DFT results

When a Te substitutional adjacent to a Cl interstitial defect in diamond cubic Si [Fd-3m, cubic] (charge +1, C1 but nearly Cs symmetry, local vibrational mode: the only one, mainly a stretch of Si-Cl) is calculated with r²SCAN (remark: may depend on the cell's size and k-points), the fraction of the mode's kinetic energy on a Si atom 2.07 Å from the defect's Cl atom is 0.38, the mode kinetic energy fraction on the defect Cl is 0.29, the kinetic energy fraction of the mode localized on a Si atom near the defect is 0.14 and the angle between ⟨111⟩ and the displacement of the defect Cl atom is 11 deg.